Simulation summary

[DFT-r2SCAN] AlRu2Y2 (Immm), (112) surface plane: vacuum work function = 3.71 eV
[DD-r²SCANH with spin-orbit coupling] Bi2MgGeO6 (R3): smallest vertical gap relative to the band gap E_g, both from DD-r2SCANH = 0.12 eV
[DD-RSH-CAM with spin-orbit coupling] HfNa2Br6 (R-3): theoretical band gap = 5.87 eV
[DFT-r2SCAN] lithium cesium molybdate (I-4): formation energy = -2.33 eV per atom
[r²SCAN+rVV10] ZrNiH (Cmcm), (111) surface, no spin: surface energy per unit area = 1.98 J m-2
[DFT-r2SCAN] Al2ErGe2 (P-3m1): cell volume per atom = 20.3 A^3/atom
[r²SCAN+rVV10] Ga4Pt4K (I4/m): theoretical band gap = 0.00 eV
[Quantum ESPRESSO (PBE, equivalent core)] −1%-strained H3CO–Si(NH)(O)–O–Si–H dimer structure: O 1s core-level shift = 1.08 eV, Si 2p core-level shift of the left atom = 3.51 eV